Task: estimate the PBEsol ΔSCF on r2SCAN+rVV10 geometries result for a surface Si atom (bonded to 3 Si, and to Co of the adsorbate; 0.2 Å below the adsorbate-free surface's top heavy atom; one of 2 alike) beside the adsorbed product of the step Si-H* + CoCp2 → Si-Co(C5H5)* + CpH on (2×1)-reconstructed Si(100) surface with each dimer atom capped by one H (at a coverage of 0.85/nm²) (remark: its lab check passed, but had no case like this; the product may have lower forms).
Answer: core-level Si 2p3/2 binding energy (from the vacuum level of the adsorbate-free surface, calibrated to one measured line) 103.82 eV and core-level Si 2p3/2 binding-energy shift (relative to the substrate's own line) -0.17 eV